At the DFT (LDA) level, HgRh2NiC (P4/mmm) shows a near-Fermi-level density of states (DOS, window half-width ≈ 0.2 eV) of 0.315 states/eV per atom.

According to DFT (r2SCAN), V8Rh (I4/mmm) ([001] axis strained uniaxially by +1.2%) (remark: without LO-TO splitting) has a highest phonon wavenumber at q = 0 (without LO–TO splitting) of 329 1/cm.

At the PET-MAD-S 1.6 (machine-learned potential) level, SnSiP2 (I-42d) shows a V/N of 21.6 Å³/atom.

At the r2SCAN+D3(BJ)-ATM level, cubic AlP (+3% [110]/[001] shear strain) shows a frequency of the lowest Γ-point optical mode (negative values denote imaginary frequencies) of 440.3 1/cm, an average ε_∞ of 7.328 and a long-wavelength refractive index n_∞ averaged over polarisation directions of 2.707. When unstrained AlP (F-43m) is measured, the refractive index is 3.03 (near the band gap wavelength). When unstrained AlP (zinc-blende, F-43m) is measured, the electronic permittivity is 7.5.

According to DFT-PBEsol, Cu2SnGeO6 (Pmm2) (remark: not the ground state; doubtful: it includes the strain energy of another functional's geometry) has a ΔH_f of -1.05 eV/atom.

According to PET-OMat-S (machine-learned potential), Ca10MgCd (I4/mmm) has a ΔH_f of -0.07 eV/atom.

According to r2SCAN+D3(BJ), GdAuSTe (R-3m) has a ΔH_f of -1.28 eV/atom.

At the DFT-PBEsol level, Sc3NiCu2 (Cmmm) (-3% biaxial strain in the (001) plane) (remark: without LO-TO splitting) shows a highest phonon wavenumber at q = 0 (without LO–TO splitting) of 255 1/cm.

At the DFT (r2SCAN) level, RbCdClBr2 (P2_1/m) (+0.75% equibiaxial strain in (001)) shows a static dielectric constant ε_0 of 8.3.

At the DFT (LDA) level, InAl2SbAs2 (P3m1) shows a V/N of 25.9 Å³/atom.

At the r2SCAN0 level, Cd2Hg2ZnSe5 (R3m) (+2.4% equibiaxial strain in (10-10)) shows a V/N of 28.1 Å³/atom.

According to rev-vdW-DF2, HfCoZn (Cmcm) ([100] axis strained uniaxially by +1.5%) has a V/N of 14.9 Å³/atom.

At the PET-MAD-S 1.6 (machine-learned potential) level, MgCd2BeSe4 (Pm) shows a Voigt–Reuss–Hill shear modulus of 20.03 GPa, a VRH Young's modulus of 53.28 GPa, a Poisson's ratio (Voigt–Reuss–Hill average) of 0.330, a longitudinal sound speed in the polycrystalline material of 4.070 km s⁻¹, a transverse elastic wave velocity in the polycrystal of 2.051 km s⁻¹ and an elastic-constant Debye temperature T_D of 234.1 K.

At the DFT-PBEsol level, YZrIr2Al (I-4m2) (remark: without LO-TO splitting) shows a highest phonon wavenumber at q = 0 (without LO–TO splitting) of 340 1/cm.

According to vdW-DF-cx, Sc2InY2N5 (C2/m) has a V/N of 12.8 Å³/atom.

According to HISS, TiAg5 (P4/mmm) has a calculated band gap E_g of 0.00 eV.

At the hybrid DFT (HSE06) level, LiNbO3-type ZnPbO3 (R3c) shows a calculated band gap E_g of 1.33 eV.

At the hybrid DFT (HSE06) level, Gd3CsNa2S6 (C2/m) shows a magnetic moment of 1.75 μB/atom.

According to DFT-PBEsol, HgMoO4 (C2/c) (+2.4% equibiaxial strain in (100)) has a frequency of the lowest Γ-point optical mode (negative values denote imaginary frequencies) of 57.68 1/cm, an average ε_∞ of 5.283 and a long-wavelength refractive index n_∞ averaged over polarisation directions of 2.299.

At the DFT-PBEsol level, MgZnO2 (Cmmm) (+1.5% biaxial strain in the (001) plane) shows a total energy per atom referenced to zero strain of 2.120 meV per atom and a mean in-plane stress σ_∥ (positive = tensile) of 2.037 GPa.

According to TASK, CsNaMoCl6 (P312) (-2.4% equibiaxial strain in (0001)) has a magnetic moment of 0.22 μB/atom.

At the hybrid DFT (HSE06) level, MgInBr2Cl (P4/mmm) (remark: without LO-TO splitting) shows a highest phonon wavenumber at q = 0 (without LO–TO splitting) of 304 1/cm.

At the optB86b-vdW level, ZrCu2Ga (P4/mmm) shows a ΔH_f of -0.19 eV/atom.

At the SevenNet-0+D3(BJ) (machine-learned potential) level, Sn3GeS2Se6 (P3m1) (+1.2% uniaxial strain along [1-100]) (remark: without LO-TO splitting) shows a highest phonon wavenumber at q = 0 (without LO–TO splitting) of 275 1/cm.

At the SCAN+rVV10 level, RbLi2PBr6 (R-3) shows a ΔH_f of -1.35 eV/atom.

According to r2SCAN+rVV10, PtNi2Co3 (P4/mmm) has a V/N of 11.5 Å³/atom.

According to rMS-RPBEl, AuGa (Pnma) has a ΔH_f of -0.30 eV/atom.

According to HISS, CoGe2 (Cmce) has a near-Fermi-level density of states (DOS, window half-width ≈ 0.4 eV) of 0.226 states/eV per atom.

According to LAK, Al2SSe2 (Cm) (on the lattice of Ga2SSe2) has a calculated direct gap E_g,dir of 2.091 eV.

According to DFT (LDA), Li2BaCaP2 (P-3m1) (remark: doubtful) has an average ε_∞ of 9.395 and a long-wavelength refractive index n_∞ averaged over polarisation directions of 3.065.

At the r2SCAN+D3(BJ) level, SeOF2 (P2_1/m) (at a pressure of 2 GPa) (remark: without LO-TO splitting) shows a highest phonon wavenumber at q = 0 (without LO–TO splitting) of 1030 1/cm.

At the DFT-PBEsol level, KScTe2 (P63/mmc) (remark: doubtful) shows an average ε_∞ of 8.682 and a long-wavelength refractive index n_∞ averaged over polarisation directions of 2.946.